According to DFT (PBE), C2S2Ta3 (P-6m2, No. 187) (no spin) has a formation energy of -0.79 eV/atom. According to DFT (r2SCAN), Ni3Ti (R-3m, No. 166) has a density of 8.16 g/cm³, a cohesive energy of 5.12 eV/atom and a states at Fermi level of 0.21 per eV per atom.